Calculated properties

| Formula | Symmetry | Case | Method | Remark | Separation of the neighboring niobium atoms pulled apart most when sheared to 31.5% strain [Å] | Separation of the neighboring niobium atoms pulled apart most when sheared to 35% strain [Å] | Separation of the neighboring niobium atoms pulled apart most when sheared to 38.5% strain [Å] | Separation of the neighboring niobium atoms pulled apart most when sheared to 42% strain [Å] | Separation of the neighboring niobium atoms pulled apart most when sheared to 43.8% strain [Å] | Separation of the neighboring niobium atoms pulled apart most when sheared to 45.5% strain [Å] |
|---|---|---|---|---|---|---|---|---|---|---|
| Nb | Im-3m | (112)[11-1] shear loading, all other σ<sub>ij</sub> = 0 | DFT-r2SCAN | the structure may change to another form before the highest stress; past the first instability in r2SCAN | 3.381 | 3.439 | 3.501 | 3.558 | 3.588 | 3.492 |